When Ag2 Bi1 Cl5 (C2/c) is calculated with r²SCAN+rVV10, the Ag–Cl nearest-neighbor distance is 2.60 Å and the Bi–Cl nearest-neighbor distance is 2.69 Å.
When F12 Ga3 K1 Rb2 (R3̄m) is calculated with r2SCAN meta-GGA, the Ga–F nearest-neighbor distance is 1.82 Å, the K–F nearest-neighbor distance is 2.66 Å and the Rb–F nearest-neighbor distance is 2.75 Å.